{"formula": "cubic Y2O3", "sg": "Ia-3", "case": "interstitial Ga, in the lowest form on its migration path", "xc": "HSE06", "remark": "not checked against measurements", "lowest principal value of the elastic dipole (positive if it expands the crystal) (charge +3, Fermi level at the valence band top) [eV]": 13.5, "middle principal value of the elastic dipole (positive if it expands the crystal) (charge +3, Fermi level at the valence band top) [eV]": 15.2, "highest principal value of the elastic dipole (positive if it expands the crystal) (charge +3, Fermi level at the valence band top) [eV]": 18.4}
{"formula": "hydroxylated α-cristobalite SiO2(101) (single silanols, 4.9 OH/nm²)", "case": "band of the bend of CH bonded to two C and Hf (the 4th highest in wavenumber of 4 such; 4 modes per cell) at the reacting site after the step O-H* + Hf(MeCp)2Me(OMe) → O-Hf(MeCp)2Me* + MeOH, computational cell 1.6 nm² in area", "xc": "PBEsol", "remark": "such values missed their lab check in r2SCAN+rVV10; the product may have lower forms", "harmonic wavenumber (intensity-weighted mean) [cm-1]": 784}
{"formula": "Ge(111) surface with each topmost Ge atom bonded to one H atom", "case": "etch step (*Ge)GeH2(OH) + HF(g) → *GeH + GeH2F(OH)(g) (HF breaking the last Ge-Ge back bond), simulation box with 1.25 nm² in-plane area", "xc": "transition-state theory on HSE06-D3(BJ)//r2SCAN+rVV10 with a ωB97M-V cluster correction", "remark": "r2SCAN+rVV10 missed its lab check on barriers", "log10 of the rate of crossing the barrier in s⁻¹ (from the gas at 1 Torr, per free site, 25 °C)": -24.6, "log10 of the rate of crossing the barrier in s⁻¹ (from the gas at 1 Torr, per free site, 250 °C)": -12.8, "log10 of the rate of crossing the barrier in s⁻¹ (from the gas at 1 Torr, per free site, 600 °C)": -6.4, "log10 of the rate constant of crossing the barrier in s⁻¹ (from the adsorbed state, 25 °C)": -22.6, "log10 of the rate constant of crossing the barrier in s⁻¹ (from the adsorbed state, 250 °C)": -7.6, "log10 of the rate constant of crossing the barrier in s⁻¹ (from the adsorbed state, 600 °C)": 0.4}
{"formula": "Ce-substituted α-Ga2O3 (R-3c) ([Ce] = 1.3×10²¹ cm⁻³, 3.12% of Ga sites)", "case": "neutral dopants in a periodic supercell, undoped r2SCAN lattice parameters, without SOC", "xc": "TASK on r2SCAN geometries", "remark": "not checked against measurements; dopant states pin the Fermi level, so the carrier count is an estimate", "band velocity relative to the undoped band's (corrected for the array's band folding, conduction band, at the level that one electron per dopant would reach)": 0.88, "spectral weight kept by the unfolded band (conduction band, at the level that one electron per dopant would reach) [%]": 76, "share of the band on Ce (conduction band, at the level that one electron per dopant would reach) [%]": 13, "share of the band on the replaced atom before doping (conduction band, at the level that one electron per dopant would reach) [%]": 1.7}